Simulation summary

| compound | case | method | remark | initial-state contribution to the Ga 1s binding energy shift from the average over Ga atoms in the defect-free film [eV] | initial-state Ga 1s core-level binding energy shift relative to the same atom in the defect-free structure [eV] |
|---|---|---|---|---|---|
| reduced-density amorphous InGaZnO₄ (ρ = 5.24 g cm⁻³) | Ga atom (bonded to 4 O; 3.77 Å from the defect) at an O vacancy holding one H (charge -1; as H on metal; the missing O was bonded to 2 Ga and 1 Zn; nearest metals Ga at 1.4 Å, Ga at 1.4 Å, Zn at 1.9 Å, Ga at 3.8 Å and In at 3.8 Å) | r2SCAN | not checked against measurements; a learned potential made the glass; metals trap two of the electrons, and in HSE06 such forms are almost never as stable as charge +1; without the cell's charged background, about 0.2 eV higher per unit of positive charge; with the core hole its sign may differ | -0.19 | -0.12 |